{"compound": "Al6Re", "space_group": "Cmcm", "system": "interstitial Al", "method": "PBEsol + dilute-defect thermodynamics", "remark": "not checked against measurements; a host atom left its site as it relaxed", "effective defect formation energy in the stoichiometric compound at low temperature [eV]": 1.30}